| compound | symmetry | theory | magnetization M [μ_B/atom] |
|---|---|---|---|
| Ba3LaZn4 | P4/mmm | DFT-r2SCAN | 0.03 |
| Y6FeGa2 | P-62m | DFT-r2SCAN | 0.00 |
| Ac2KO6U | Pnnm, no. 58 | r2SCAN+U | 0.10 |
| CoGa2La | Cmmm, no. 65 | DFT-r2SCAN | 0.00 |
| FeO6PbPu | P-31c, no. 163 | r2SCAN+U | 0.00 |
| AcAlNpO6 | P312, no. 149 | r2SCAN+U | 0.11 |
| Li2S4TiU | P2/m, no. 10 | DFT-r2SCAN | 0.00 |
| RhTi7 | Immm, no. 71 | DFT-r2SCAN | 0.00 |
| Br4I2Rb2W | I4/mmm, no. 139 | r2SCAN+U+rVV10 | 0.00 |
| URuSb | P-62m | DFT-r2SCAN | 0.75 |
| CaFeO8S2 | C2/m, no. 12 | r2SCAN+U | 0.00 |
| Mn5O12V | C2/m, no. 12 | r2SCAN+U+rVV10 | 0.89 |
| Ag2MnInSe4 | I-4 | r2SCAN+rVV10 | 0.50 |
| Ag5Cl8 | C2/m, no. 12 | r2SCAN+rVV10 | 0.16 |
| C32H30Cu2N6O6 | P-1, no. 2 | r2SCAN+rVV10 | 0.00 |
| CaF12Rb2V3 | R-3m, no. 166 | r2SCAN+U | 0.39 |